Computed values

gaseous ZrBr3, name: zirconium tribromide
functional: CCSD(T)//ωB97X-D3(BJ)
remark: not checked against measurements; a ground state's spin is unsure
adiabatic electron affinity (AEA): 1.48 eV
E(neutral) − E(anion) at the anion's equilibrium geometry: 1.73 eV

rearranged fluorinated (1̄11)-oriented monoclinic ZrO₂ surface with F, after adsorption of 0.8 × 10¹⁴ HF molecules/cm², 1.33 nm² cell
functional: r2SCAN+rVV10
remark: a rebuilt layer, which a real surface needn't reach; from a provisional projection
⟨ICOHP⟩ of F–Zr bonds, added F bound to 2 Zr: -3.66 eV
mean F-Zr bond order (ICOBI) for added F bonded to 2 Zr: 0.41

amorphous In-Zn oxide (In:Zn = 1:3), Zn atom (bonded to 4 O; 3.95 Å from the defect) at an O vacancy holding two H (charge 0; as two H on metals; the missing O was bonded to 1 In and 3 Zn; nearest metals Zn at 2.1 Å, Zn at 2.1 Å, Zn at 2.3 Å, In at 2.3 Å and Zn at 3.2 Å)
functional: r²SCAN
remark: such values missed their lab check; a learned potential made the glass
⁶⁷Zn quadrupolar coupling constant C_Q: 23.2 MHz
asymmetry ηQ of the quadrupole coupling tensor: 0.75

bare Ru(0001) surface, C atom (in C10H10ClHf; bonded to H, 2 C and Hf, and to Ru of the surface; one of 2 alike) of reacted HfCp2Cl2 (split into C10H10ClHf (on Ru) and Cl (on Ru)), coverage 0.99 per nm²
functional: r2SCAN ΔSCF on r2SCAN+rVV10 geometries
remark: its lab check passed, but had no case like this; other products may be lower
C 1s binding energy (referenced to the Fermi level, calibrated to one measured line): 284.60 eV

AlO* dissociation to Al* and O* on the Mo(111) surface
functional: harmonic transition-state theory on r2SCAN+rVV10//rev-vdW-DF2
remark: the same calculation in rev-vdW-DF2 missed its lab check on barriers; the barrier may be too low, as DFT didn't follow the whole path
log10 kf(200 °C) in s⁻¹: 3.5
log10 kf(300 °C) in s⁻¹: 5.2
log10 kf(400 °C) in s⁻¹: 6.4
log10 of the reverse rate constant in s⁻¹ at 300 °C, per site at unit coverages: 5.3

zincblende InSb [F4̄3m], Cr_In, with the pure elements as reservoirs
functional: r2SCAN+rVV10 with HSE06 band edges
remark: an unsure finite-size correction; not checked against measurements
formation energy with the Fermi level at midgap: 1.53 eV
stable charge state q at midgap EF: 0.00 e

wurtzite GaN, Ni_Ga, in the growth that favours it most, with chemical potentials relative to the elements of -0.66 eV for Ni and -0.27 eV for Ga
functional: r2SCAN with HSE06 band edges
remark: not checked against measurements
formation energy in the 0 charge state with the Fermi level at the valence band maximum: 3.25 eV
formation energy in the -1 charge state with the Fermi level at the valence band maximum: 5.37 eV
formation energy in the -2 charge state with the Fermi level at the valence band maximum: 9.55 eV
formation energy with the Fermi level at midgap: 3.25 eV

ionizing collision of an electron with a free SF molecule yielding S + F⁺ + 2e
functional: ωB97M-V//ωB97X-D3(BJ)
remark: not checked against measurements
thermochemical threshold Eth(0 K): 21.18 eV

amorphous multicomponent oxide with In, Ga and Zn cations in a mole ratio of 2:1:1, O atom (bonded to 2 In and 2 Zn at 2.04 to 2.15 Å), defect-free, quenched sample 4
functional: HSE06 on r2SCAN geometries
remark: such values missed their lab check; a learned potential made the glass; the sign means little, as η is near 1
¹⁷O C_Q: -3.87 MHz

orthorhombic CaGa [Cmcm], r2SCAN structure, axes a < c < b
functional: LAK
remark: the lattice has imaginary phonons at 295 K in one or more functionals
areal ballistic conductance for transport normal to the (001) plane: 0.287 ×10¹⁵ S/m²
areal ballistic conductance for transport normal to the (100) plane: 0.613 ×10¹⁵ S/m²
areal ballistic conductance for transport normal to the (010) plane: 0.203 ×10¹⁵ S/m²
areal ballistic conductance for transport normal to the (110) plane: 0.588 ×10¹⁵ S/m²
areal ballistic conductance for transport normal to the (101) plane: 0.488 ×10¹⁵ S/m²
areal ballistic conductance for transport normal to the (011) plane: 0.298 ×10¹⁵ S/m²

ZnMe2 adsorbed on bare anatase TiO2(101), coverage 0.86 per nm², intact
functional: HSE06-D3//r2SCAN+rVV10
remark: not checked against measurements
ΔE_ads (negative means binding): -0.86 eV

intermediate in the aqueous cleavage of the Ge-Ge bond of Ge(GeH3)2(OH)-GeH3 (a cluster model of germanium) by water, 3 further explicit waters, in pure water, direct path with no adduct; at this point: with the bond broken and a new group on the center
functional: B3LYP-D4/C-PCM
Ge(central)–Ge(leaving) bond length: 4.240 Å